DFT results

DFT (PBEsol) gives PtAl$_{2}$ in Fm$\bar{3}$m (at the lattice parameters of PtIn$_{2}$) an average nearest-neighbor distance ⟨d$_{NN}$⟩ of 2.760 angstrom and a mean distance between the aluminum site and the 4 closest atoms of 2.760 angstrom.
DFT (PBE) gives Ga2Al3P3As2 in R3m (+2.25% uniaxial strain along [0001], other dimensions held) an average nearest-neighbor distance ⟨d$_{NN}$⟩ of 2.432 angstrom, a shortest center-to-vertex distance in the As coordination polyhedron of 2.456 angstrom and a longest As bond length in the first coordination shell of 2.525 angstrom.
DFT (PBE) gives CoIrSi4 in P4/mmm (on the lattice of CoNiSi4) an average nearest-neighbor distance ⟨d$_{NN}$⟩ of 2.289 angstrom and a mean distance between the iridium site and the 8 closest atoms of 2.396 angstrom.
DFT (PBE) predicts that a 2D form of NbSeTe has an average nearest-neighbor distance ⟨d$_{NN}$⟩ of 2.676 angstrom, a vertical distance between the top and bottom atoms of 3.498 angstrom, a cell parameter a of 3.582 angstrom and a mean distance between the niobium site and the 6 closest atoms of 2.712 angstrom.
DFT (PBEsol) gives Y$_{5}$LuTa$_{2}$O$_{14}$ in C2/m (at the lattice parameters of LaY$_{5}$Ta$_{2}$O$_{14}$) an average nearest-neighbor distance ⟨d$_{NN}$⟩ of 2.090 angstrom and a mean distance between the lutetium site and the 8 closest atoms of 2.477 angstrom.
r2SCAN meta-GGA predicts that cubic perovskite CaZrO$_{3}$ (at the lattice parameters of SrZrO$_{3}$) has an average nearest-neighbor distance ⟨d$_{NN}$⟩ of 2.247 angstrom and a mean distance between the calcium site and the 12 closest atoms of 2.935 angstrom.
DFT (PBEsol) predicts that ScInNb$_{2}$O$_{8}$ in P2 (strained +4.5% in shear between [001] and [010]) has an average nearest-neighbor distance ⟨d$_{NN}$⟩ of 1.943 angstrom, a shortest center-to-vertex distance in the Sc coordination polyhedron of 2.046 angstrom and a longest Sc bond length in the first coordination shell of 2.255 angstrom.
DFT (PBEsol) gives Ti$_{3}$Nb$_{3}$SnSb in R3 (at the lattice parameters of Zr$_{3}$Nb$_{3}$SnSb) an average nearest-neighbor distance ⟨d$_{NN}$⟩ of 2.766 angstrom and a mean distance between the titanium site and the 14 closest atoms of 3.149 angstrom.
DFT (PBEsol) gives BaTiO3 in Amm2 (+3% biaxial strain in the (001) plane, other dimensions held) an average nearest-neighbor distance ⟨d$_{NN}$⟩ of 2.069 angstrom, a shortest center-to-vertex distance in the Ba coordination polyhedron of 2.738 angstrom and a longest Ba bond length in the first coordination shell of 2.934 angstrom.
DFT (PBEsol) gives TiSiC2 in R3m (+1.5% biaxial strain in the (0001) plane, other dimensions held) an average nearest-neighbor distance ⟨d$_{NN}$⟩ of 1.944 angstrom, a shortest center-to-vertex distance in the Si coordination polyhedron of 1.911 angstrom and a longest Si bond length in the first coordination shell of 1.945 angstrom.
DFT (PBE) gives AuLiZn$_{2}$ in Fm$\bar{3}$m (at the lattice parameters of AuScZn$_{2}$) an average nearest-neighbor distance ⟨d$_{NN}$⟩ of 2.782 angstrom and a mean distance between the lithium site and the 8 closest atoms of 2.782 angstrom.
DFT (PBEsol) gives Li$_{6}$CoSn$_{2}$ in P$\bar{6}$2m (at the lattice parameters of Li$_{6}$CoBi$_{2}$) an average nearest-neighbor distance ⟨d$_{NN}$⟩ of 2.778 angstrom and a mean distance between the tin site and the 11 closest atoms of 2.968 angstrom.
r2SCAN meta-GGA gives AuAg$_{4}$ in Ccce (at the lattice parameters of AuSn$_{4}$) an average nearest-neighbor distance ⟨d$_{NN}$⟩ of 2.791 angstrom.
DFT (PBEsol) predicts that a 2D form of Re$_{2}$SSe$_{3}$ (at the lattice parameters of W$_{2}$SSe$_{3}$) has an average nearest-neighbor distance ⟨d$_{NN}$⟩ of 2.445 angstrom, a vertical distance between the top and bottom atoms of 3.538 angstrom and a mean distance between the rhenium site and the 6 closest atoms of 2.504 angstrom.
DFT (PBEsol) gives InGa$_{2}$Al$_{3}$N$_{6}$ in P3m1 (-3% axial strain along [0001] at fixed cross-section) an average nearest-neighbor distance ⟨d$_{NN}$⟩ of 1.902 angstrom, a shortest center-to-vertex distance in the N coordination polyhedron of 1.849 angstrom and a longest N bond length in the first coordination shell of 2.141 angstrom.
DFT (PBEsol) gives Sc$_{5}$AlN$_{6}$ in P3m1 (at the lattice parameters of Ga$_{5}$AlN$_{6}$) an average nearest-neighbor distance ⟨d$_{NN}$⟩ of 1.913 angstrom and a mean distance between the scandium site and the 4 closest atoms of 1.956 angstrom.
DFT (PBE) gives Ge$_{2}$Si$_{3}$ in R3m (strained +2.4% in shear between [11$\bar{2}$0] and [0001]) an average nearest-neighbor distance ⟨d$_{NN}$⟩ of 2.397 angstrom, a shortest center-to-vertex distance in the Ge coordination polyhedron of 2.407 angstrom and a longest Ge bond length in the first coordination shell of 2.429 angstrom.
r2SCAN meta-GGA gives BaSrTi2O6 in Cm (+1.5% shear strain between [100] and [010]) an average nearest-neighbor distance ⟨d$_{NN}$⟩ of 2.069 angstrom, a shortest center-to-vertex distance in the O coordination polyhedron of 1.878 angstrom and a longest O bond length in the first coordination shell of 2.122 angstrom.
DFT (PBEsol) gives VCoSi in P-62m (on the lattice of TiCoSi) an average nearest-neighbor distance ⟨d$_{NN}$⟩ of 2.376 angstrom and a mean distance between the vanadium site and the 15 closest atoms of 2.796 angstrom.
r2SCAN meta-GGA predicts that InZnSiN3 in Cc (+2.4% biaxial strain in the (001) plane, other dimensions held) has an average nearest-neighbor distance ⟨d$_{NN}$⟩ of 1.873 angstrom, a shortest center-to-vertex distance in the In coordination polyhedron of 2.152 angstrom and a longest In bond length in the first coordination shell of 2.220 angstrom.
DFT (PBEsol) predicts that W2CSi in R-3m (on the lattice of Ta2CSi) has an average nearest-neighbor distance ⟨d$_{NN}$⟩ of 2.298 angstrom and a mean distance between the tungsten site and the 3 closest atoms of 2.134 angstrom.
DFT (PBEsol) gives Ta$_{5}$Nb in P2/m (+2.4% axial strain along [001] at fixed cross-section) an average nearest-neighbor distance ⟨d$_{NN}$⟩ of 2.835 angstrom, a shortest center-to-vertex distance in the Ta coordination polyhedron of 2.835 angstrom and a longest Ta bond length in the first coordination shell of 3.361 angstrom.
DFT (PBEsol) predicts that a 2D form of C (uniaxial strain of +2% in the sheet plane, transverse to the shortest primitive vector, no Poisson relaxation) has an average nearest-neighbor distance ⟨d$_{NN}$⟩ of 1.428 angstrom, a vertical distance between the top and bottom atoms of 0.000 angstrom, a shortest center-to-vertex distance in the C coordination polyhedron of 1.428 angstrom and a longest C bond length in the first coordination shell of 1.444 angstrom.
r2SCAN meta-GGA predicts that Zr$_{3}$SiO$_{8}$ in P$\bar{4}$3m (+3.6% axial strain along [110] at fixed cross-section) has an average nearest-neighbor distance ⟨d$_{NN}$⟩ of 1.914 angstrom, a shortest center-to-vertex distance in the Zr coordination polyhedron of 2.072 angstrom and a longest Zr bond length in the first coordination shell of 2.114 angstrom.
DFT (PBE) gives γ-TiFeH$_{2}$ in Cmmm (-2.4% equibiaxial strain in (001), other strain components zero) an average nearest-neighbor distance ⟨d$_{NN}$⟩ of 1.804 angstrom, a shortest center-to-vertex distance in the H coordination polyhedron of 1.734 angstrom and a longest H bond length in the first coordination shell of 1.940 angstrom.
DFT (PBE) predicts that CdFeTe$_{2}$ in P$\bar{4}$m2 (+3% equibiaxial strain in (001), other strain components zero) has an average nearest-neighbor distance ⟨d$_{NN}$⟩ of 2.733 angstrom, a shortest center-to-vertex distance in the Te coordination polyhedron of 2.673 angstrom and a longest Te bond length in the first coordination shell of 2.913 angstrom.
DFT (PBE) gives Ce$_{2}$Pt$_{2}$CdPb in Cm (+4.5% equibiaxial strain in (001), other strain components zero) an average nearest-neighbor distance ⟨d$_{NN}$⟩ of 2.870 angstrom, a shortest center-to-vertex distance in the Ce coordination polyhedron of 2.810 angstrom and a longest Ce bond length in the first coordination shell of 3.050 angstrom.
DFT (PBE) gives TaMo$_{3}$N$_{4}$ in P$\bar{3}$m1 (at the lattice parameters of VMo$_{3}$N$_{4}$) an average nearest-neighbor distance ⟨d$_{NN}$⟩ of 2.136 angstrom and a mean distance between the tantalum site and the 6 closest atoms of 2.205 angstrom.
DFT (PBEsol) predicts that a 2D form of NbOS (ε$_{biax}$ = +1.2% in plane) has an average nearest-neighbor distance ⟨d$_{NN}$⟩ of 2.216 angstrom, a vertical distance between the top and bottom atoms of 2.683 angstrom, a shortest center-to-vertex distance in the Nb coordination polyhedron of 2.093 angstrom and a longest Nb bond length in the first coordination shell of 2.093 angstrom.
DFT (PBE) predicts that alpha-NaAlO$_{2}$ (+1% axial strain along [1$\bar{1}$00] at fixed cross-section) has an average nearest-neighbor distance ⟨d$_{NN}$⟩ of 2.060 angstrom, a shortest center-to-vertex distance in the Al coordination polyhedron of 1.957 angstrom and a longest Al bond length in the first coordination shell of 1.972 angstrom.
DFT (PBE) gives corundum-type V$_{2}$O$_{3}$ in R$\bar{3}$c (+2% axial strain along [1$\bar{1}$00] at fixed cross-section) an average nearest-neighbor distance ⟨d$_{NN}$⟩ of 1.980 angstrom, a shortest center-to-vertex distance in the O coordination polyhedron of 1.978 angstrom and a longest O bond length in the first coordination shell of 2.066 angstrom.
DFT (PBE) gives TaNbAsP in P3m1 (strained +1.2% in shear between [11$\bar{2}$0] and [0001]) an average nearest-neighbor distance ⟨d$_{NN}$⟩ of 2.552 angstrom, a shortest center-to-vertex distance in the As coordination polyhedron of 2.619 angstrom and a longest As bond length in the first coordination shell of 2.655 angstrom.